Computed values

| compound | space group | case | functional | lattice thermal conductivity [W/(m K)] | isotopically pure lattice thermal conductivity [W/(m K)] | lattice thermal conductivity in 100 nm grains [W/(m K)] | lattice thermal diffusivity [mm²/s] | isochoric heat capacity [MJ/(m³ K)] | heat capacity weighted anharmonic linewidth percent of frequency |
|---|---|---|---|---|---|---|---|---|---|
| As2Gd5IO10 | C2/m, #12 | 600 K | DFT (r2SCAN) | 1.5 | 1.5 | 1.4 | 0.59 | 2.53 | 6.7 |